Calculated properties

near-interfacial V_O defect with one Cl atom added, a-La2O3 on a-SiO2, a-La2O3 side of interface 1, d = 0.5 Å | TASK (remark: one site in one model; a metastable level in HSE06; includes a wider rearrangement of the stack; its depth differs with its charge; the same calculation in HSE06 missed its lab check) | (+1/0) charge transition level above the VBM of amorphous La2O3 2.61 eV | (0/-1) charge transition level above the VBM of amorphous La2O3 2.67 eV